{"formula": "Ge", "sg": "Fd-3m", "case": "interstitial N at the 90° Shockley partial, Burgers vector 1/6⟨112⟩, line along ⟨110⟩, glide plane (111), core structure: glide set, with the double-period reconstruction, one defect per 16.1 Å of line", "xc": "r²SCAN", "remark": "not checked against measurements", "+1/-1 charge-state transition energy in the bulk crystal, away from the dislocation, referenced to the bulk valence band edge [eV]": 0.11}
{"formula": "Si", "sg": "Fd-3m", "case": "Si-site Zn impurity at the 90-degree Shockley partial dislocation, Burgers vector 1/6⟨112⟩, line along ⟨110⟩, glide plane (111), core structure: glide set, with the double-period reconstruction, one defect per 15.4 Å of line", "xc": "HSE06 on r2SCAN geometries", "remark": "not checked against measurements", "-1/-2 charge-state transition energy in the bulk crystal, away from the dislocation, referenced to the bulk valence band edge [eV]": 0.65}
{"formula": "AsGa", "sg": "F-43m", "case": "Cd_Ga substitutional defect at a 30° Shockley partial with Ga core, Burgers vector 1/6⟨112⟩, line along ⟨110⟩, glide plane (111), core structure: glide set, with its core atoms paired along the line, one defect per 16.0 Å of line", "xc": "r²SCAN", "remark": "not checked against measurements; includes the potential of a charged line, which depends on the cell", "(+1/-1) transition level above the bulk valence band maximum for the defect at the dislocation core [eV]": 0.51}
{"formula": "CSi", "sg": "P6_3mc", "case": "Mg_Si at a 90° Si-core Shockley partial on the (0001) basal plane, 4H polytype, Burgers vector 1/3⟨1-100⟩, line along ⟨11-20⟩, glide plane (0001), core structure: glide set, with the double-period reconstruction, one defect per 12.3 Å of line", "xc": "HSE06 on r2SCAN geometries", "remark": "not checked against measurements", "0/-1 charge-state transition energy in the bulk crystal, away from the dislocation, referenced to the bulk valence band edge [eV]": 0.68, "-1/-2 charge-state transition energy in the bulk crystal, away from the dislocation, referenced to the bulk valence band edge [eV]": 1.15}
{"formula": "InP", "sg": "F-43m", "case": "C_In at the P core of the 90° Shockley partial dislocation, Burgers vector 1/6⟨112⟩, line along ⟨110⟩, glide plane (111), core structure: glide set, with the double-period reconstruction, one defect per 16.7 Å of line", "xc": "r²SCAN", "remark": "not checked against measurements", "+1/0 charge-state transition energy in the bulk crystal, away from the dislocation, referenced to the bulk valence band edge [eV]": 0.73}
{"formula": "AlSb", "sg": "F-43m", "case": "Cd_Al substitutional defect at a 30° Shockley partial with Al core, Burgers vector 1/6⟨112⟩, line along ⟨110⟩, glide plane (111), core structure: glide set, with its core atoms paired along the line, one defect per 17.5 Å of line", "xc": "r²SCAN", "remark": "not checked against measurements; includes the potential of a charged line, which depends on the cell", "(+1/-1) transition level above the bulk valence band maximum for the defect at the dislocation core [eV]": 0.56}